Task: estimate the PBEsol+SOC result for the (100) surface of NpOS [P4/nmm] (9.4 Å film) (remark: doubtful).
Answer: calculated E_g 0.00 eV

Q: What does LDA give for Li2PbS2Se [Cmc2_1] (remark: doubtful: it includes the strain energy of another functional's geometry)?
A: The ΔH_f is -0.75 eV per atom.